Q: What does HSE give for a Sn dopant on a Sb site in Al₂SbAs [P4̄m2, No. 115] (an ordered alloy) (remark: spin-orbit coupling matters here, and is left out; not checked against measurements)?
A: The (0/-1) thermodynamic transition level above the valence band edge is 0.53 eV and the (0/-1) thermodynamic transition level below the conduction band edge is 0.82 eV.

Q: What does DD-RSH-CAM give for interstitial K in HfZrO4 [P-1] (an ordered alloy) (remark: a lower state may be missing; the carriers may be the host's own; this method missed its lab check)?
A: The (+1/0) thermodynamic transition level above the valence band edge is 5.54 eV and the (+1/0) thermodynamic transition level below the conduction band edge is 0.99 eV.

Q: What does DD-RSH-CAM give for a C dopant on a Si site in beta-silicon nitride [P6₃/m, No. 176]?
A: The (+1/0) thermodynamic transition level above the valence band edge is 1.36 eV and the (+1/0) thermodynamic transition level below the conduction band edge is 5.52 eV.

Task: estimate the r²SCAN result for a S–Te defect pair (S(Si)–Te(Si)) in c-silicon (in its lowest form at each charge).
Answer: (+1/0) thermodynamic transition level above the valence band edge 0.73 eV, shift per unit pressure of the (+1/0) defect level measured from the valence band edge, ET − EV -12 meV/GPa and ∂(E_CBM − ε(+1/0))/∂P -6 meV/GPa

Q: What does r²SCAN give for a vacancy on the O sublattice in theta-alumina (on the O site with 3 Al neighbours at a mean 1.83 Å, net spin 0 μB at charge +2 and 1 μB at charge +1) (remark: one charge is never the lowest (negative U); this method missed its lab check)?
A: The (+2/+1) thermodynamic transition level above the valence band edge is 2.64 eV and the (+2/+1) thermodynamic transition level below the conduction band edge is 2.93 eV.

Q: What does r²SCAN+rVV10 + SOC give for 2% biaxially compressed free-standing ML 2H-WSe₂ containing one Cl_Se defect (remark: such values missed their lab check)?
A: The (+1/0) thermodynamic transition level above the valence band edge is 0.93 eV, the (+1/0) thermodynamic transition level below the conduction band edge is 0.49 eV, the absolute (+1/0) transition level (vacuum level = 0) is -4.09 eV, the (0/-1) thermodynamic transition level above the valence band edge is 1.40 eV, the (0/-1) thermodynamic transition level below the conduction band edge is 0.02 eV and the absolute (0/-1) transition level (vacuum level = 0) is -3.63 eV.

Task: estimate the PBEsol on r²SCAN geometries result for one extra Ag atom in carbon-doped silicon oxide (SiCOH) with a 1:3 methyl-to-Si ratio (mean over cells' lowest sites) (remark: not checked against measurements; the glass is a bond-switching model; inside a band).
Answer: (+2/+1) thermodynamic transition level above the valence band edge -0.88 eV

Task: estimate the DD-r²SCAN result for a N–Ti defect pair (N(O)–Ti(Zr)) in monoclinic zirconia [P2₁/c, No. 14] (in its lowest form at each charge) (remark: not checked against measurements).
Answer: (+3/+2) thermodynamic transition level above the valence band edge 2.09 eV, shift per unit pressure of the (+3/+2) defect level measured from the valence band edge, ET − EV -8 meV/GPa and ∂(E_CBM − ε(+3/+2))/∂P 10 meV/GPa

Task: estimate the DD-r²SCAN result for a vacancy–vacancy defect pair (V(Se)–V(Se)) in zinc-blende ZnSe (in its lowest form at each charge) (remark: not checked against measurements).
Answer: (+2/0) thermodynamic transition level above the valence band edge 1.61 eV, shift per unit pressure of the (+2/0) defect level measured from the valence band edge, ET − EV -92 meV/GPa and ∂(E_CBM − ε(+2/0))/∂P 162 meV/GPa

Task: estimate the r²SCAN result for a B–Sc defect pair (B(C)–Sc(Si)) in 4H-silicon carbide (in its lowest form at each charge) (remark: not checked against measurements).
Answer: (0/-1) thermodynamic transition level above the valence band edge 0.91 eV, shift per unit pressure of the (0/-1) defect level measured from the valence band edge, ET − EV 11 meV/GPa and ∂(E_CBM − ε(0/-1))/∂P -8 meV/GPa

Q: What does HSE06 on r²SCAN geometries give for a single Ni impurity atom in a borosilicate glass of composition four B to 15 Si (mean over cells' lowest sites) (remark: not checked against measurements; the glass is a bond-switching model)?
A: The (+2/+1) thermodynamic transition level above the valence band edge is 2.12 eV and the (+1/-1) thermodynamic transition level above the valence band edge is 5.13 eV.

Task: estimate the DD-RSH-CAM result for a Cu interstitial defect in h-boron nitride [P6₃/mmc, No. 194] (remark: a lower state may be missing; less sure for a partly filled d or f shell; this method missed its lab check).
Answer: (+2/+1) thermodynamic transition level above the valence band edge 0.56 eV and (+2/+1) thermodynamic transition level below the conduction band edge 6.17 eV

Task: estimate the HSE result for an Au dopant on a Ti site in antiferrodistortive strontium titanate (net spin 1 μB at charge 0 and 0 μB at charge -1) (remark: one charge is never the lowest (negative U); depends on the cell's size; may include a distortion of the host itself).
Answer: (0/-1) thermodynamic transition level above the valence band edge 1.78 eV and (0/-1) thermodynamic transition level below the conduction band edge 1.58 eV

Q: What does DD-RSH-CAM give for a Nb dopant on a Zn site in MgZn₇Se₈ [F4̄3m, No. 216] (an ordered alloy, on the 4b site with 4 Se neighbours at a mean 2.47 Å) (remark: less sure for a partly filled d or f shell)?
A: The (+2/+1) thermodynamic transition level above the valence band edge is 0.65 eV, the (+2/+1) thermodynamic transition level below the conduction band edge is 2.55 eV, the (+1/0) thermodynamic transition level above the valence band edge is 2.53 eV and the (+1/0) thermodynamic transition level below the conduction band edge is 0.67 eV.

Task: estimate the DD-r²SCAN result for Re on Cd's site in zinc-blende CdTe [F-43m] (net spin 1 μB at charge +2 and 0 μB at charge +1).
Answer: (+2/+1) thermodynamic transition level above the valence band edge 0.44 eV and (+2/+1) thermodynamic transition level below the conduction band edge 1.36 eV

Q: What does r²SCAN+rVV10 on r²SCAN geometries give for one additional Rh atom in a densified amorphous SiO₂ network (mean over cells' lowest sites) (remark: not checked against measurements; the glass is a bond-switching model; inside a band)?
A: The (+3/+2) thermodynamic transition level above the valence band edge is -0.72 eV.

Q: What does r²SCAN give for a Zn dopant on an Y site in cubic yttrium oxide (on the Y site with 6 O neighbours at a mean 2.28 Å, net spin 1 μB at charge -2 and 0 μB at charge -3) (remark: it has rearranged away from the named sites; one charge is never the lowest (negative U); this method missed its lab check)?
A: The (-2/-3) thermodynamic transition level above the valence band edge is 4.39 eV and the (-2/-3) thermodynamic transition level below the conduction band edge is 0.28 eV.

Task: estimate the r²SCAN+rVV10 on r²SCAN geometries result for an extra Ta atom in amorphous Si3N4 (mean over cells' lowest sites) (remark: not checked against measurements; a learned potential made the glass; the guest binds to a flaw of the glass in some cells; charge or spin leaves the guest in some cells).
Answer: (+1/0) thermodynamic transition level above the valence band edge 1.84 eV

Task: estimate the r²SCAN with HSE06 band edges result for a Ba dopant on a B site in cubic boron arsenide [F4̄3m, No. 216] (remark: this method missed its lab check).
Answer: (0/-1) thermodynamic transition level above the valence band edge 1.04 eV and (0/-1) thermodynamic transition level below the conduction band edge 0.79 eV

Task: estimate the DD-r²SCAN result for a S–Li defect pair (S(O)–Liᵢ) in alpha-quartz silica [P3₂21, No. 154] (net spin 1 μB at charge 0 and 0 μB at charge -1) (remark: one charge is never the lowest (negative U)).
Answer: (0/-1) thermodynamic transition level above the valence band edge 7.42 eV and (0/-1) thermodynamic transition level below the conduction band edge 3.16 eV

Q: What does r²SCAN with HSE06 band edges give for a Fe dopant on a Ta site in LiNbO3-type lithium tantalate (remark: less sure for a partly filled d or f shell; the host's gap is unsure; this method missed its lab check)?
A: The (+4/+2) thermodynamic transition level above the valence band edge is 0.99 eV, the (+4/+2) thermodynamic transition level below the conduction band edge is 4.45 eV, the (0/-2) thermodynamic transition level above the valence band edge is 2.10 eV, the (0/-2) thermodynamic transition level below the conduction band edge is 3.33 eV, the (-2/-3) thermodynamic transition level above the valence band edge is 4.43 eV and the (-2/-3) thermodynamic transition level below the conduction band edge is 1.00 eV.

Task: estimate the HSE result for B on Se's site in rhombohedral Bi2Se3 [R-3m] (on the 3a site with 6 Bi neighbours at a mean 3.07 Å) (remark: spin-orbit coupling matters here, and is left out; a charge may not be stable; this method missed its lab check).
Answer: (+3/-3) thermodynamic transition level above the valence band edge 0.81 eV and (+3/-3) thermodynamic transition level below the conduction band edge 0.03 eV

Task: estimate the dielectric-dependent range-separated hybrid r²SCAN result for isolated Pt adatom on an unsupported 1T-ZrS₂ monolayer (remark: at one charge the adatom has sunk in, nearly as a split interstitial; such values missed their lab check).
Answer: (+2/0) thermodynamic transition level above the valence band edge 0.75 eV, (+2/0) thermodynamic transition level below the conduction band edge 2.10 eV and absolute (+2/0) transition level (vacuum level = 0) -6.75 eV

Task: estimate the HISS result for a Zr–vacancy defect pair (Zr(Ga)–V(O)) in β-gallium oxide (on the Ga site with 6 O neighbours at a mean 2.00 Å and the O site with 3 Ga neighbours at a mean 1.87 Å, net spin 1 μB at charge +2 and 0 μB at charge +1, in a metastable form at charge +2) (remark: one charge is never the lowest (negative U); the pair isn't bound at some charges; this method missed its lab check).
Answer: (+2/+1) thermodynamic transition level above the valence band edge 2.22 eV and (+2/+1) thermodynamic transition level below the conduction band edge 3.18 eV

Q: What does r²SCAN give for a single W impurity in carbon-doped silicon oxide (SiCOH) with 25% CH₂ bridging (mean over cells' lowest sites) (remark: not checked against measurements; the glass is a bond-switching model)?
A: The (+2/+1) thermodynamic transition level above the valence band edge is 0.74 eV and the (+1/0) thermodynamic transition level above the valence band edge is 1.91 eV.

Task: estimate the DD-RSH-CAM result for a Si dopant on a Te site in rhombohedral bismuth telluride [R3̄m, No. 166] (on the 6c site with 3 Bi + 2 Te neighbours at a mean 3.36 Å) (remark: spin-orbit coupling matters here, and is left out; this method missed its lab check).
Answer: (0/-2) thermodynamic transition level above the valence band edge 0.28 eV and (0/-2) thermodynamic transition level below the conduction band edge 0.41 eV

Q: What does rev-vdW-DF2 give for interstitial Cl inside the layer in free-standing monolayer ZrNCl (β) (remark: the same atoms are lower as another defect; its charges may be different centres; such values missed their lab check)?
A: The (0/-1) thermodynamic transition level above the valence band edge is 1.92 eV, the (0/-1) thermodynamic transition level below the conduction band edge is 0.00 eV and the absolute (0/-1) transition level (vacuum level = 0) is -4.96 eV.

Task: estimate the HSE result for S on O's site next to a vacancy of O in monoclinic HfO2 [P21/c] (on the O site with 3 Hf neighbours at a mean 2.08 Å and the O site with 3 Hf neighbours at a mean 2.08 Å, net spin 1 μB at charge +1 and 0 μB at charge 0, in a metastable form at charge 0).
Answer: (+1/0) thermodynamic transition level above the valence band edge 4.47 eV and (+1/0) thermodynamic transition level below the conduction band edge 1.25 eV

Q: What does HSE give for a Ga–Ga defect pair (Ga(Sb)–Ga(Sb)) in zinc-blende gallium antimonide (in its lowest form at each charge) (remark: the pair may not be bound; not checked against measurements)?
A: The (-2/-3) thermodynamic transition level above the valence band edge is 0.66 eV.

Task: estimate the DD-RSH-CAM result for a Re dopant on a Li site in ferroelectric lithium niobate (remark: spin-orbit coupling matters here, and is left out; less sure for a partly filled d or f shell; an unsure finite-size correction).
Answer: (+6/+5) thermodynamic transition level above the valence band edge 2.56 eV and (+6/+5) thermodynamic transition level below the conduction band edge 3.63 eV

Q: What does r²SCAN give for O_i in amorphous In₂O₃ (at a site where it rests at charge 0 as a peroxide ion, with O bonded to In at 2.12 Å, In at 2.20 Å, and O bonded to In at 2.17 Å, In at 2.21 Å) (remark: a learned potential made the glass; not checked against measurements, and a related check on crystals missed; one site in one model; includes a lasting rearrangement of the glass)?
A: The (0/-2) thermodynamic transition level above the valence band edge is 0.29 eV.

Task: estimate the HISS result for a C dopant on an O site in A-lanthanum oxide (net spin 1 μB at charge +5 and 0 μB at charge +4, in a metastable form at charge +5) (remark: it has rearranged away from the named sites; one charge is never the lowest (negative U); an unsure charge correction; the host itself traps this carrier about as well; this method missed its lab check).
Answer: (+5/+4) thermodynamic transition level above the valence band edge 1.03 eV and (+5/+4) thermodynamic transition level below the conduction band edge 4.86 eV